DFT results

TiFe2Si (Fm-3m); GGA-PBEsol; volume 11.1 A^3/atom
ZrAu2Al (Fm-3m); GGA-PBEsol; volume 17.7 A^3/atom
Ta3Mo5 (I4/mmm); r²SCAN; volume 16.4 A^3/atom
AuAgCu2 (Pmmm); r2SCAN+SOC; volume 14.4 A^3/atom
InSnBr3 (R-3); GGA-PBEsol; volume 37.0 A^3/atom
Ta5Nb2MoC8 (Pm); GGA-PBEsol; volume 11.2 A^3/atom
SrCaAg (I4mm); PET-OMat-S (machine-learned potential); volume 34.4 A^3/atom
Zn5SSe3Te (R3m); Stillinger-Weber (force field); volume 23.5 A^3/atom